Relaxed structures from a DFT study of Al(CH3)3 adsorbed on Al/Sc-terminated Al3Sc(111) precovered with 5.2 I per nm²

They can include metastable forms and reference structures, such as a clean host or a free molecule. Learned potentials proposed many of the starting structures, and made any amorphous part.

A slab (Al49C3H9I6Sc16), relaxed in rev-vdW-DF2 with the first 32 atoms held:
83
Lattice="11.5808 0 0 -5.7904 10.0292 0 0 0 27.5" pbc="T T F"
Sc 0 0 6
Al 2.895 0 6
Sc 5.79 0 6
Al 8.686 0 6
Al -1.448 2.507 6
Al 1.448 2.507 6
Al 4.343 2.507 6
Al 7.238 2.507 6
Sc -2.895 5.015 6
Al 0 5.015 6
Sc 2.895 5.015 6
Al 5.79 5.015 6
Al -4.343 7.522 6
Al -1.448 7.522 6
Al 1.448 7.522 6
Al 4.343 7.522 6
Al 1.448 0.836 8.364
Al 4.343 0.836 8.364
Al 7.238 0.836 8.364
Al 10.133 0.836 8.364
Sc 0 3.343 8.364
Al 2.895 3.343 8.364
Sc 5.79 3.343 8.364
Al 8.686 3.343 8.364
Al -1.448 5.85 8.364
Al 1.448 5.85 8.364
Al 4.343 5.85 8.364
Al 7.238 5.85 8.364
Sc -2.895 8.358 8.364
Al 0 8.358 8.364
Sc 2.895 8.358 8.364
Al 5.79 8.358 8.364
Al -0.009 1.698 10.734
Al 5.801 1.699 10.728
Al 1.474 4.192 10.706
Al 4.329 4.192 10.711
Al -4.322 9.196 10.742
Al -1.469 9.189 10.745
Al 1.419 9.189 10.685
Al 4.37 9.188 10.686
Sc 8.686 1.646 10.768
Sc 2.902 1.685 10.771
Al -1.478 4.197 10.769
Al 7.263 4.189 10.774
Al -2.895 6.716 10.776
Sc -0.008 6.673 10.788
Al 2.898 6.727 10.823
Sc 5.801 6.674 10.782
Al 2.891 9.867 12.974
Sc 5.804 0.039 13.082
Sc 11.562 0.03 13.069
Al 1.398 2.522 13.092
Al 4.404 2.533 13.102
Al 0.017 4.897 13.093
Al 5.762 4.919 13.104
Al 2.881 0.002 13.219
Al 7.254 2.586 13.153
Al 10.09 2.573 13.183
Sc 2.893 5.011 13.157
Al 1.385 7.584 13.16
Al 4.4 7.58 13.158
Al -4.322 7.659 13.206
Al -1.474 7.663 13.185
Sc -2.899 5.076 13.254
I 2.871 3.088 15.508
I 2.884 6.9 15.503
I 10.635 1.094 15.577
I -1.017 5.632 15.554
I 6.821 5.737 15.556
I 6.606 0.91 15.697
H -2.412 8.522 16.155
H 2.576 0.052 16.484
C -2.661 9.247 16.947
H 0.457 7.734 17.628
H -3.37 8.736 17.625
Al -1.063 9.819 17.964
H 4.233 2.322 18.361
C 0.262 8.44 18.451
H 1.228 8.866 18.765
C 4.701 1.506 18.934
H 5.708 1.84 19.23
H -0.115 7.84 19.299
H 4.114 1.398 19.864

A slab (Al49C3H9I6Sc16), relaxed in rev-vdW-DF2 with the first 32 atoms held:
83
Lattice="11.5808 0 0 -5.7904 10.0292 0 0 0 27.5" pbc="T T F"
Sc 0 0 6
Al 2.895 0 6
Sc 5.79 0 6
Al 8.686 0 6
Al -1.448 2.507 6
Al 1.448 2.507 6
Al 4.343 2.507 6
Al 7.238 2.507 6
Sc -2.895 5.015 6
Al 0 5.015 6
Sc 2.895 5.015 6
Al 5.79 5.015 6
Al -4.343 7.522 6
Al -1.448 7.522 6
Al 1.448 7.522 6
Al 4.343 7.522 6
Al 1.448 0.836 8.364
Al 4.343 0.836 8.364
Al 7.238 0.836 8.364
Al 10.133 0.836 8.364
Sc 0 3.343 8.364
Al 2.895 3.343 8.364
Sc 5.79 3.343 8.364
Al 8.686 3.343 8.364
Al -1.448 5.85 8.364
Al 1.448 5.85 8.364
Al 4.343 5.85 8.364
Al 7.238 5.85 8.364
Sc -2.895 8.358 8.364
Al 0 8.358 8.364
Sc 2.895 8.358 8.364
Al 5.79 8.358 8.364
Al -0.014 1.699 10.742
Al 5.798 1.701 10.732
Al 1.47 4.194 10.705
Al 4.324 4.195 10.712
Al -4.321 9.192 10.749
Al -1.47 9.193 10.737
Al 1.416 9.187 10.685
Al 4.37 9.187 10.685
Sc 8.679 1.646 10.778
Sc 2.897 1.688 10.761
Al -1.485 4.197 10.77
Al 7.263 4.194 10.769
Al -2.897 6.719 10.77
Sc -0.014 6.672 10.792
Al 2.896 6.728 10.826
Sc 5.8 6.672 10.78
Al 2.891 9.852 12.972
Sc 5.797 0.033 13.067
Sc 11.556 0.028 13.073
Al 1.399 2.52 13.092
Al 4.388 2.531 13.086
Al 0.009 4.895 13.091
Al 5.753 4.922 13.096
Al 2.881 0.01 13.213
Al 7.256 2.584 13.185
Al 10.08 2.58 13.183
Sc 2.888 5.008 13.161
Al 1.376 7.579 13.162
Al 4.406 7.573 13.181
Al -4.319 7.663 13.181
Al -1.487 7.664 13.199
Sc -2.914 5.086 13.262
I 2.898 3.056 15.513
I -1.034 5.685 15.546
I 2.837 6.881 15.511
I 6.709 1.057 15.578
I 10.686 1.164 15.576
I 6.787 5.531 15.659
H -3.745 9.529 16.077
H -2.22 8.666 16.426
C -3.145 9.062 16.877
H 4.976 8.5 17.386
H -2.841 9.878 17.558
Al -4.175 7.714 17.894
C 5.497 8.058 18.249
H 4.948 7.151 18.55
H -2.236 6.102 18.589
C -3.219 6.386 18.994
H 7.781 5.463 19.148
H 5.398 8.78 19.08
H -3.038 6.813 19.997

A slab (Al49C3H9I6Sc16), relaxed in rev-vdW-DF2 with the first 32 atoms held:
83
Lattice="11.5808 0 0 -5.7904 10.0292 0 0 0 27.5" pbc="T T F"
Sc 0 0 6
Al 2.895 0 6
Sc 5.79 0 6
Al 8.686 0 6
Al -1.448 2.507 6
Al 1.448 2.507 6
Al 4.343 2.507 6
Al 7.238 2.507 6
Sc -2.895 5.015 6
Al 0 5.015 6
Sc 2.895 5.015 6
Al 5.79 5.015 6
Al -4.343 7.522 6
Al -1.448 7.522 6
Al 1.448 7.522 6
Al 4.343 7.522 6
Al 1.448 0.836 8.364
Al 4.343 0.836 8.364
Al 7.238 0.836 8.364
Al 10.133 0.836 8.364
Sc 0 3.343 8.364
Al 2.895 3.343 8.364
Sc 5.79 3.343 8.364
Al 8.686 3.343 8.364
Al -1.448 5.85 8.364
Al 1.448 5.85 8.364
Al 4.343 5.85 8.364
Al 7.238 5.85 8.364
Sc -2.895 8.358 8.364
Al 0 8.358 8.364
Sc 2.895 8.358 8.364
Al 5.79 8.358 8.364
Al 5.804 1.633 10.699
Sc 2.895 1.663 10.746
Sc 8.702 1.673 10.74
Al -1.456 4.187 10.668
Al 1.451 4.188 10.74
Al 7.245 4.175 10.681
Al -2.88 6.705 10.715
Al 2.891 6.681 10.72
Al 0.005 1.633 10.768
Al 4.353 4.167 10.797
Sc 0.003 6.681 10.791
Sc 5.793 6.686 10.792
Al -4.339 9.185 10.808
Al -1.445 9.169 10.774
Al 1.452 9.165 10.752
Al 4.353 9.187 10.802
Al 1.392 2.538 13.027
Al 7.185 2.56 12.961
Al 4.395 2.487 13.059
Al -1.414 2.58 13.077
Sc -2.896 5.02 13.067
Al -0.081 4.956 13.116
Al 5.835 4.992 13.092
Al -4.218 7.522 13.148
Al 4.221 7.521 13.116
Al -2.809 9.973 13.146
Al 2.856 9.996 13.107
Sc 5.822 0.026 13.212
Sc 2.846 5.025 13.175
Al -1.436 7.561 13.278
Al 1.455 7.619 13.253
Sc -5.782 10.019 13.331
H 6.375 1.302 15.076
I 4.552 4.14 15.439
I 1.869 1.12 15.511
I 9.703 1.063 15.467
I 5.862 7.868 15.503
I 0.984 5.13 15.574
C 5.818 0.545 15.67
H 4.782 0.896 15.78
I 8.432 4.71 15.784
Al 0.256 8.558 15.882
H -2.347 8.152 16.247
H 2.806 7.854 16.263
H 6.294 0.665 16.663
C -1.408 7.979 16.795
C 1.953 8.198 16.867
H -1.397 6.928 17.115
H 2.273 9.118 17.387
H 1.77 7.431 17.637
H -1.451 8.602 17.71

A slab (Al49C3H9I6Sc16), relaxed in rev-vdW-DF2 with the first 32 atoms held:
83
Lattice="11.5808 0 0 -5.7904 10.0292 0 0 0 27.5" pbc="T T F"
Sc 0 0 6
Al 2.895 0 6
Sc 5.79 0 6
Al 8.686 0 6
Al -1.448 2.507 6
Al 1.448 2.507 6
Al 4.343 2.507 6
Al 7.238 2.507 6
Sc -2.895 5.015 6
Al 0 5.015 6
Sc 2.895 5.015 6
Al 5.79 5.015 6
Al -4.343 7.522 6
Al -1.448 7.522 6
Al 1.448 7.522 6
Al 4.343 7.522 6
Al 1.448 0.836 8.364
Al 4.343 0.836 8.364
Al 7.238 0.836 8.364
Al 10.133 0.836 8.364
Sc 0 3.343 8.364
Al 2.895 3.343 8.364
Sc 5.79 3.343 8.364
Al 8.686 3.343 8.364
Al -1.448 5.85 8.364
Al 1.448 5.85 8.364
Al 4.343 5.85 8.364
Al 7.238 5.85 8.364
Sc -2.895 8.358 8.364
Al 0 8.358 8.364
Sc 2.895 8.358 8.364
Al 5.79 8.358 8.364
Al 5.809 1.641 10.744
Sc 2.925 1.685 10.727
Sc 8.716 1.675 10.731
Al -1.444 4.197 10.716
Al 1.447 4.163 10.72
Al 4.344 4.194 10.673
Al -2.875 6.682 10.718
Al 2.915 6.685 10.706
Al -1.455 9.186 10.749
Al 0.03 1.671 10.776
Al 7.228 4.159 10.82
Sc 0.01 6.68 10.826
Sc 5.808 6.683 10.793
Al -4.344 9.197 10.76
Al 1.45 9.183 10.793
Al 4.356 9.19 10.751
Al -1.376 2.581 13.046
Al 7.22 2.439 13.088
Al 1.451 2.519 13.089
Al 4.403 2.586 13.083
Sc 2.909 5.001 13.065
Al -4.244 7.545 13.133
Al 4.254 7.5 13.112
Al -1.555 7.57 13.062
Al -2.946 10.028 13.098
Al 2.875 9.993 13.086
Al 0.071 4.941 13.225
Sc -2.857 5.017 13.185
Al 5.716 4.987 13.155
Al 1.53 7.485 13.196
Sc -0.021 10.012 13.246
Sc 5.772 10.025 13.251
H 2.73 4.028 15.169
H 2.528 5.869 15.285
I 4.102 1.155 15.528
I 10.016 1.278 15.487
I 7.056 4.232 15.525
I 6.221 8.165 15.579
I 1.102 8.665 15.639
C 2.847 4.938 15.797
I -0.9 5.346 15.816
H 3.904 5.04 16.089
H 1.172 2.115 16.945
Al 1.611 4.651 17.351
C 1.24 2.777 17.822
H 1.713 7.068 18.335
H 0.307 2.665 18.399
H 2.056 2.388 18.456
C 1.495 6.06 18.718
H 0.506 6.093 19.202
H 2.229 5.847 19.515

A slab (Al49C3H9I6Sc16), relaxed in rev-vdW-DF2 with the first 32 atoms held:
83
Lattice="11.5808 0 0 -5.7904 10.0292 0 0 0 27.5" pbc="T T F"
Sc 0 0 6
Al 2.895 0 6
Sc 5.79 0 6
Al 8.686 0 6
Al -1.448 2.507 6
Al 1.448 2.507 6
Al 4.343 2.507 6
Al 7.238 2.507 6
Sc -2.895 5.015 6
Al 0 5.015 6
Sc 2.895 5.015 6
Al 5.79 5.015 6
Al -4.343 7.522 6
Al -1.448 7.522 6
Al 1.448 7.522 6
Al 4.343 7.522 6
Al 1.448 0.836 8.364
Al 4.343 0.836 8.364
Al 7.238 0.836 8.364
Al 10.133 0.836 8.364
Sc 0 3.343 8.364
Al 2.895 3.343 8.364
Sc 5.79 3.343 8.364
Al 8.686 3.343 8.364
Al -1.448 5.85 8.364
Al 1.448 5.85 8.364
Al 4.343 5.85 8.364
Al 7.238 5.85 8.364
Sc -2.895 8.358 8.364
Al 0 8.358 8.364
Sc 2.895 8.358 8.364
Al 5.79 8.358 8.364
Al 5.809 1.64 10.743
Sc 2.925 1.685 10.727
Sc 8.717 1.676 10.732
Al -1.443 4.197 10.716
Al 1.446 4.163 10.721
Al 4.344 4.194 10.672
Al -2.875 6.682 10.718
Al 2.915 6.685 10.707
Al -1.455 9.186 10.749
Al 0.03 1.671 10.776
Al 7.228 4.159 10.82
Sc 0.011 6.68 10.826
Sc 5.808 6.684 10.793
Al -4.344 9.197 10.76
Al 1.45 9.183 10.793
Al 4.356 9.19 10.751
Al -1.375 2.581 13.046
Al 7.221 2.439 13.088
Al 1.452 2.518 13.09
Al 4.404 2.586 13.081
Sc 2.91 5.001 13.066
Al -4.244 7.544 13.134
Al 4.254 7.499 13.112
Al -1.554 7.57 13.063
Al -2.945 10.027 13.097
Al 2.875 9.993 13.086
Al 0.071 4.942 13.227
Sc -2.856 5.017 13.184
Al 5.717 4.987 13.155
Al 1.53 7.485 13.197
Sc -0.02 10.011 13.246
Sc 5.773 10.024 13.252
H 2.743 4.031 15.171
H 2.528 5.87 15.294
I 4.108 1.156 15.526
I 10.012 1.272 15.485
I 7.058 4.225 15.523
I 6.23 8.167 15.581
I 1.102 8.663 15.64
C 2.851 4.94 15.803
I -0.898 5.341 15.818
H 3.906 5.046 16.099
H 1.188 2.095 16.925
Al 1.612 4.632 17.352
C 1.248 2.753 17.806
H 1.61 7.049 18.344
H 2.063 2.364 18.443
H 0.314 2.635 18.378
C 1.483 6.027 18.731
H 0.525 5.99 19.272
H 2.277 5.864 19.482

A slab (Al49C3H9I6Sc16), relaxed in rev-vdW-DF2 with the first 32 atoms held:
83
Lattice="11.5808 0 0 -5.7904 10.0292 0 0 0 30" pbc="T T F"
Sc 0 0 6
Al 2.895 0 6
Sc 5.79 0 6
Al 8.686 0 6
Al -1.448 2.507 6
Al 1.448 2.507 6
Al 4.343 2.507 6
Al 7.238 2.507 6
Sc -2.895 5.015 6
Al 0 5.015 6
Sc 2.895 5.015 6
Al 5.79 5.015 6
Al -4.343 7.522 6
Al -1.448 7.522 6
Al 1.448 7.522 6
Al 4.343 7.522 6
Al 1.448 0.836 8.364
Al 4.343 0.836 8.364
Al 7.238 0.836 8.364
Al 10.133 0.836 8.364
Sc 0 3.343 8.364
Al 2.895 3.343 8.364
Sc 5.79 3.343 8.364
Al 8.686 3.343 8.364
Al -1.448 5.85 8.364
Al 1.448 5.85 8.364
Al 4.343 5.85 8.364
Al 7.238 5.85 8.364
Sc -2.895 8.358 8.364
Al 0 8.358 8.364
Sc 2.895 8.358 8.364
Al 5.79 8.358 8.364
Al -0.015 1.702 10.74
Al 5.798 1.701 10.734
Al 1.463 4.193 10.708
Al 4.318 4.193 10.709
Al -4.325 9.193 10.744
Al -1.469 9.194 10.736
Al 1.416 9.186 10.685
Al 4.367 9.187 10.684
Sc 8.682 1.647 10.78
Sc 2.894 1.683 10.772
Al -1.482 4.195 10.767
Al 7.263 4.193 10.77
Al -2.897 6.716 10.775
Sc -0.015 6.673 10.79
Al 2.893 6.725 10.822
Sc 5.798 6.67 10.782
Al 2.891 9.857 12.973
Sc 5.798 0.034 13.069
Sc 11.556 0.028 13.073
Al 1.392 2.522 13.1
Al 4.385 2.533 13.09
Al 0.009 4.9 13.094
Al 5.754 4.911 13.099
Al 2.881 0.002 13.214
Al -1.493 2.585 13.197
Al 7.262 2.579 13.184
Sc 2.883 5.007 13.164
Sc -2.908 5.079 13.249
Al 1.383 7.582 13.153
Al 4.394 7.575 13.16
Al -4.328 7.658 13.189
Al -1.478 7.661 13.207
I 2.866 3.055 15.537
I -1.072 5.83 15.537
I 2.864 6.886 15.519
I 6.692 1.073 15.587
I 10.685 1.081 15.597
I 6.787 5.646 15.57
H -0.386 3.421 18.153
H 9.62 3.005 18.832
C -1.047 3.591 19.023
H -1.317 4.659 19.007
H 11.242 0.488 20.497
Al -0.124 3.063 20.678
C -0.266 1.213 21.323
H 2.05 4.233 21.347
H 0.73 5.409 21.411
C 0.992 4.365 21.636
H 10.396 1.089 21.923
H 0.574 0.915 21.967
H 0.955 4.232 22.729
